DFT results

r²SCAN run on GaInO₄Zn in P2/m, silicon-for-gallium substitution neighboring a lithium-for-zinc substitution, Ga and Zn ordered in rows, charge 0, C1 symmetry, local vibrational mode: the highest of 4 finished: fraction of the mode's kinetic energy localized on the defect's Si atom = 0.43, proportion of the vibrational mode's kinetic energy carried by an O neighbour 1.64 Å away from the Si of the defect (greater share of 2 such neighbours) = 0.33, fraction of the mode's kinetic energy on an O atom 1.64 Å from the defect's Si (smaller fraction of 2 such atoms) = 0.19